Calculated properties

Crystal; Space group; System; Functional; Result; lab value
LiAu7Al2 (110) surface; I4/mmm, no. 139; -; r²SCAN; workfunction 4.5 eV; -
NdNiSn; Pnma, no. 62; -; r2SCAN with the coupling to phonons; linear specific heat coefficient at the r2SCAN level 8.88 mJ/(mol K²); -
ScSbTe3; R3m, no. 160; -; diffusion Monte Carlo on cohesion (with LDA's fixed nodes, against r2SCAN+rVV10); cohesive energy correction ΔE_coh from diffusion quantum Monte Carlo -0.15 eV/atom; -
Tb3CoNi (001) surface; C2/m, no. 12; -; r²SCAN; workfunction 3.2 eV; -
V3GaN; Cmcm, no. 63; -; PBEsol+DMFT at 600 K with a fixed double counting, paramagnetic; "theoretical paramagnetic-phase band gap from dynamical mean-field theory 0.0 eV; effective mass enhancement from dynamical mean-field theory 1.34; coefficient of the T-linear electronic heat capacity per formula unit in DMFT 13.7 mJ/(mol K²); largest single-axis instantaneous local moment from dynamical mean-field theory 1.86 μ_B; largest PM-state long-lived site magnetic moment along one axis calculated with DMFT 0.20 μ_B"; -
BaPt2As2; P4/nmm, no. 129; -; r²SCAN; mean atomic volume 21 A^3/atom; -
ZrFe6Ga6; Immm; -; r²SCAN; magnetization M 1.1 μ_B/atom; -
Ti3IrO (001) surface; Cmcm, no. 63; -; r²SCAN; surface formation energy 2.3 J m-2; -
Ti6CN3; P21/m, no. 11; -; r2SCAN+DMFT at 600 K; magnetic-ion character at the poorer band edge in DMFT, set to 0 if gapless or if a wide band determines the gap 0.00 %; -
Ruddlesden-Popper Sr2SnO4; I4/mmm; (101) surface; r²SCAN; surface formation energy 1.1 J m-2; -
KIrF6; R-3, no. 148; -; r²SCAN; "largest local moment 0.90 μ_B; magnetization 0.00 T; energy change from FM to the most stable non-FM ordering -2 meV per magnetic atom"; -
CdZnTe2; I-42d, no. 122; -; r2SCANh; "theoretical smallest direct band-gap energy Eg,dir 1.94 eV; mass density 5.68 g/cc; signed distance to the hull of all other phases (positive above) 5 meV atom⁻¹"; -
Rb2MnO4; Pnma, no. 62; -; r2SCAN+U; bulk modulus B0 29 GPa; -
BaHo2Te4; Pnma, no. 62; -; r2SCAN+rVV10; bulk modulus B0 45 GPa; -
LuFe4B; P6/mmm, no. 191; -; r²SCAN; magnetization M 1.4 μ_B/atom; saturation moment per atom 0.87 μB (CeCo4B type, 4.2 K)
LaNi; Cmcm; -; r²SCAN; magnetization M 0.0 μ_B/atom; -